Computed values

Within MACE-MPA-0 (machine-learned potential), zirconium titanate (space group R-3m) is found to have a volume of 10.4 Å³ per atom.